Computed values

We ran r²SCAN+rVV10 on MnBr2 (P-1) and found that its formation energy is -1.20 eV per atom. Experiment gives MnBr2 (P-3m1) a formation enthalpy of -91 kcal/mol (298 K). When tetragonal TcBr$_4$ (I4/mmm, #139) is calculated with r²SCAN+rVV10, the formation energy is -0.31 eV per atom. We ran PBE+U on MnBO3 (C2/c) and found that its formation energy is -2.32 eV per atom. We ran r2SCAN on rhombohedral Fe$_{23}$B$_3$C$_3$ (R3m, #160) and found that its formation energy is -0.01 eV per atom. When MoSi (Pnma) (no spin) is calculated with r2SCAN, the formation energy is -0.34 eV per atom. We ran r2SCAN on trigonal LaAcUO$_6$ (P3m1, #156) and found that its formation energy is -3.64 eV per atom. When rhombohedral MnIrF$_6$ (R$\bar{3}$, #148) is calculated with r2SCAN, the formation energy is -2.18 eV per atom. When MnScO4 (I41/a) is calculated with r2SCAN, the formation energy is -2.46 eV per atom. We ran r²SCAN+rVV10 on orthorhombic Tl$_2$SiAs$_2$ (Ibam, #72) and found that its formation energy is -0.01 eV per atom. We ran r²SCAN+U on tetragonal Mg$_2$Ni$_4$GeO$_8$ (I4/mmm, #139) and found that its formation energy is -1.89 eV per atom. We ran r²SCAN+rVV10 on monoclinic CsMoTc$_2$As$_3$ (P2$_1$/m, #11) and found that its formation energy is -0.40 eV per atom. We ran r2SCAN on tetragonal LaSbTe (P4/nmm, #129) and found that its formation energy is -1.48 eV per atom. We ran r2SCAN on orthorhombic Sr$_3$Zr$_2$O$_7$ (Cmc2$_1$, #36) and found that its formation energy is -3.48 eV per atom. When orthorhombic Na$_2$CdO$_2$ (Pnma, #62) is calculated with r2SCAN, the formation energy is -1.33 eV per atom. When Co3Fe2F15 (C2/c) is calculated with r²SCAN+U, the formation energy is -2.33 eV per atom. We ran r2SCAN on Lu2InAl2 (P4/mbm) and found that its formation energy is -0.48 eV per atom.